Q: What does ωB97X-D3(BJ) give for the gas-phase silylation MoH2Cp2 + SiH4 → MoH2(SiH3)Cp + CpH?
A: The r(Mo–C) of the reacting bond in the first reactant is 2.22 angstrom, the Mayer bond order of the reacting Mo-C bond in the first reactant is 2.41, the Hirshfeld atomic charge on molybdenum in reactant 1 is 0.35 e, the R_H–Si (reacting bond in reactant 2) is 1.48 angstrom and the Mayer bond order in reactant 2 of the H–Si bond involved in the reaction is 0.96.

Task: estimate the r2SCAN with HSE06 band edges result for Sn at the Pb position in orthorhombic PbZrO$_{3}$ (lattice site 4g, 4 bonds to O averaging 2.50 Å) (remark: a charge may not be stable; the carriers may be the host's own).
Answer: lowest stable charge state -2 e